Simulation summary

Q: What does MS1 give for rhombohedral ScSnO2 (11-20) in R-3m, rhombohedral (thickness t = 6.4 Å)?
A: The computed smallest direct gap is 0.186 eV.